* WMoS3Se (P-6m2), V substituting for W (site 2 of 2), 1 in 6: r²SCAN+D3(BJ) substitution energy -0.18 eV
* Zn2Cu7Y3 (C2/m): HSE06 hybrid DFT density of states within about 0.4 eV of the Fermi level 0.455 states/eV per atom
* CoRu5MoTa (I4mm): BEEF-vdW (remark: doubtful: it includes the strain energy of another functional's geometry) formation energy -0.08 eV per atom
* Sc3Te4 (Pbam), S on the Te site (4-fold site), 1 out of 16: r²SCAN+SOC (remark: doubtful: it includes the strain energy of another functional's geometry) substitution energy -1.05 eV
* Ba3GeO5 (P-43m), Ca substituting for Ba, 1 in 12: HSE06 hybrid DFT (remark: doubtful: it includes the strain energy of another functional's geometry) substitution energy -0.02 eV
* In2STe2 (Imm2), (100) surface, 4.4 Å film: HSE12 calculated band gap 2.79 eV
* PtHf2Se3Te3 (Cm): r²SCAN+D3(BJ)+SOC (remark: doubtful: it includes the strain energy of another functional's geometry) formation energy -0.94 eV per atom
* Pb2FeAcO6 (R3): optB88-vdW (remark: doubtful: the moment doesn't fit the electron count, so bands are partly filled on this k-mesh) calculated gap between filled and empty levels 0.000 eV
* GaIn3P3As (Amm2), Ti on the Ga site, 1 out of 4: r2SCAN meta-GGA substitution energy 0.07 eV
* Cu3K3As2 (R-3m), neutral K vacancy (14-fold site), cell size N_atoms = 32: r2SCAN meta-GGA calculated widest gap near the Fermi level 1.464 eV, calculated gap between filled and empty levels 0.000 eV
* NiMn3(0001) (P63/mmc), 7.8 Å thick layer: mBEEF density of states within about 0.2 eV of the Fermi level 0.857 states/eV per atom
* Pd2B (Pnnm), Ga on the Pd site, 1 out of 16: DFT (PBEsol) substitution energy 1.38 eV